First-principles data

r²SCAN gives the (10-1) surface of MnIr5 in P2/m (ending in Mn over Ir and, on the other side, ending in Ir over Ir, Ir, Ir and Ir) a mean E$_{surf}$ of 2.60 J/m2 and an average tensile surface stress (τ$_{11}$ + τ$_{22}$)/2 of 2.8 N/m. r²SCAN gives a (001) slab of intermetallic Ba$_{4}$AgZn$_{3}$ in Pmm2 (Ba-terminated, with Zn, Zn, Ba, Ba and Zn beneath and, on the other side, Ba-terminated, with Ag beneath) a mean E$_{surf}$ of 0.31 J/m2 and an average tensile surface stress (τ$_{11}$ + τ$_{22}$)/2 of 0.6 N/m. r2SCAN+rVV10 predicts that a (10-11) slab of chromium tin selenide (CrSn$_{3}$Se$_{6}$) in R3 (terminated by a half layer of Se, with Sn beneath) has a mean E$_{surf}$ of 0.45 J/m2 and an average tensile surface stress (τ$_{11}$ + τ$_{22}$)/2 of 0.6 N/m. r2SCAN+rVV10 predicts that a (101) slab of SnHgCuAgTe$_{4}$ in I-4 (terminated by a half layer of Hg, with Te beneath) has a mean E$_{surf}$ of 0.42 J/m2 and an average tensile surface stress (τ$_{11}$ + τ$_{22}$)/2 of 0.0 N/m. r²SCAN gives the (0001) surface of MnCu4In in P63mc (ending in Mn over Cu and, on the other side, ending in 3 Cu over In) a mean E$_{surf}$ of 1.51 J/m2 and an average tensile surface stress (τ$_{11}$ + τ$_{22}$)/2 of 0.6 N/m. r²SCAN gives a (011) slab of copper manganese chromium oxide (CuMnCrO$_{4}$) in Imma (Mn-terminated, with Cu beneath and, on the other side, Cu-terminated, with 3 O beneath) a mean E$_{surf}$ of 1.44 J/m2 and an average tensile surface stress (τ$_{11}$ + τ$_{22}$)/2 of -0.8 N/m. r2SCAN+U predicts that a (110) slab of rubidium iron oxide (Rb$_{8}$Fe$_{2}$O$_{7}$) in P2$_{1}$/c (Rb-terminated, with Rb beneath and, on the other side, Rb-terminated, with O and Rb beneath) has a mean E$_{surf}$ of 0.41 J/m2, an E − E$_{VBM}$ of occupied surface states of 0.40 eV, an onset of empty surface states below the bulk CB edge of 0.95 eV and an average tensile surface stress (τ$_{11}$ + τ$_{22}$)/2 of 0.2 N/m. r²SCAN gives a (110) slab of lanthanum hafnium nitride (La$_{4}$HfN$_{5}$) in I4 (La-terminated, with N beneath and, on the other side, N-terminated, with La beneath) a mean E$_{surf}$ of 0.91 J/m2 and an average tensile surface stress (τ$_{11}$ + τ$_{22}$)/2 of 0.8 N/m. r²SCAN predicts that a (101) slab of Rb$_{2}$PtC$_{4}$N$_{4}$ in Imma (N-terminated, with C beneath and, on the other side, N-terminated, with Rb beneath) has a mean E$_{surf}$ of 0.15 J/m2 and an average tensile surface stress (τ$_{11}$ + τ$_{22}$)/2 of 0.1 N/m. r²SCAN gives a (100) slab of ordered BeTe$_{0.5}$Se$_{0.5}$ in P-4m2 (BeSe-terminated, with BeTe beneath and, on the other side, BeTe-terminated, with BeSe beneath) a mean E$_{surf}$ of 0.45 J/m2 and an average tensile surface stress (τ$_{11}$ + τ$_{22}$)/2 of 0.4 N/m. r²SCAN predicts that a (100) slab of cesium strontium fluoride (CsSrF$_{3}$) in Pm-3m (SrF$_{2}$-terminated, with CsF beneath and, on the other side, CsF-terminated, with SrF$_{2}$ beneath) has a mean E$_{surf}$ of 0.37 J/m2, an E − E$_{VBM}$ of occupied surface states of 0.73 eV and an average tensile surface stress (τ$_{11}$ + τ$_{22}$)/2 of 0.5 N/m. r²SCAN predicts that a (010) slab of intermetallic Y$_{4}$Ni$_{3}$Al in Pmm2 (Y$_{2}$NiAl-terminated, with Y$_{2}$Ni$_{2}$ beneath and, on the other side, Y$_{2}$Ni$_{2}$-terminated, with Y$_{2}$NiAl beneath) has a mean E$_{surf}$ of 1.30 J/m2 and an average tensile surface stress (τ$_{11}$ + τ$_{22}$)/2 of 0.7 N/m. r²SCAN predicts that the (20-1) surface of YMn8Fe4 in Cm (ending in YFe2 over 2 Mn, Mn and Mn and, on the other side, ending in 2 Mn over Mn) has a mean E$_{surf}$ of 1.81 J/m2 and an average tensile surface stress (τ$_{11}$ + τ$_{22}$)/2 of 1.0 N/m. r²SCAN predicts that a (101) slab of scandium bismuth oxide (Sc$_{4}$Bi$_{2}$O) in I4/mmm (Bi-terminated, with Sc beneath and, on the other side, Sc-terminated, with ScO beneath) has a mean E$_{surf}$ of 1.05 J/m2 and an average tensile surface stress (τ$_{11}$ + τ$_{22}$)/2 of 1.5 N/m. r²SCAN gives a (100) slab of intermetallic Mg$_{8}$Pd$_{2}$Zn in C2/m (terminated by a half layer of Mg, with Zn beneath and, on the other side, terminated by a half layer of Mg, with Mg and Mg beneath) a mean E$_{surf}$ of 0.96 J/m2 and an average tensile surface stress (τ$_{11}$ + τ$_{22}$)/2 of 0.7 N/m. r2SCAN+U gives a (210) slab of cesium nickel fluoride (Cs$_{3}$NiF$_{7}$) in P4/mbm (Cs-terminated, with CsF (out of CsNiF), F and 2 F beneath and, on the other side, terminated by 2 F, with Cs, F, Cs, Ni (out of CsNiF), F and F beneath) a mean E$_{surf}$ of 0.24 J/m2, an E − E$_{VBM}$ of occupied surface states of 0.36 eV, an onset of empty surface states below the bulk CB edge of 0.27 eV and an average tensile surface stress (τ$_{11}$ + τ$_{22}$)/2 of 0.2 N/m. r²SCAN gives a (10-11) slab of intermetallic Nb$_{2}$RhAl$_{3}$ in P6$_{3}$/mmc (terminated by 2 Al, with Rh beneath and, on the other side, Nb-terminated, with NbAl beneath) a mean E$_{surf}$ of 2.39 J/m2 and an average tensile surface stress (τ$_{11}$ + τ$_{22}$)/2 of 2.3 N/m. r²SCAN predicts that a (001) slab of P$_{2}$Te$_{2}$O$_{9}$ in Cc (terminated by a half layer of Te, with O beneath and, on the other side, terminated by a half layer of Te, with 2 O beneath) has a mean E$_{surf}$ of 0.87 J/m2 and an average tensile surface stress (τ$_{11}$ + τ$_{22}$)/2 of -0.2 N/m. r²SCAN predicts that a (100) slab of intermetallic MnCoRhGa in F-43m (CoRh-terminated, with MnGa beneath and, on the other side, MnGa-terminated, with CoRh beneath) has a mean E$_{surf}$ of 2.26 J/m2 and an average tensile surface stress (τ$_{11}$ + τ$_{22}$)/2 of 2.3 N/m. r²SCAN predicts that a (011) slab of Cu$_{3}$NbP$_{4}$O$_{16}$ in Pm (terminated by 2 O, with P beneath and, on the other side, O-terminated, with O and P beneath) has a mean E$_{surf}$ of 0.49 J/m2 and an average tensile surface stress (τ$_{11}$ + τ$_{22}$)/2 of -0.2 N/m. r²SCAN gives a (101) slab of Fe$_{5}$SiB$_{2}$ in I4/mcm (Si-terminated, with Fe beneath and, on the other side, Fe-terminated, with B beneath) a mean E$_{surf}$ of 2.66 J/m2 and an average tensile surface stress (τ$_{11}$ + τ$_{22}$)/2 of 2.3 N/m. r²SCAN predicts that a (101) slab of intermetallic Ca$_{2}$Ir$_{2}$In in Immm (In-terminated, with Ca beneath and, on the other side, Ca-terminated, with 2 Ir beneath) has a mean E$_{surf}$ of 1.25 J/m2 and an average tensile surface stress (τ$_{11}$ + τ$_{22}$)/2 of 1.9 N/m. r2SCAN+rVV10 predicts that the (101) surface of Sn3Te2S in Immm (ending in Te over Sn and, on the other side, ending in SnS over Te) has a mean E$_{surf}$ of 0.34 J/m2 and an average tensile surface stress (τ$_{11}$ + τ$_{22}$)/2 of 0.0 N/m. r²SCAN gives a (20-1) slab of silver phosphide (Ag$_{3}$P$_{11}$) in Cm (Ag-terminated, with P beneath and, on the other side, terminated by 2 P, with Ag beneath) a mean E$_{surf}$ of 0.69 J/m2 and an average tensile surface stress (τ$_{11}$ + τ$_{22}$)/2 of 0.4 N/m.